Calculated properties

| crystal | space group | case | theory | result | measured |
|---|---|---|---|---|---|
| SrTiO3 | P4mm | - | PBE0 | calculated bandgap energy 4.05 eV | SrTiO3 (perovskite): band gap 3.2 eV (approximate value) |
| Bi1 Ge1 S7 Sb3 | P3m1 | under 1 GPa pressure | r2SCAN+rVV10 | volume 23.3 Å³/atom | - |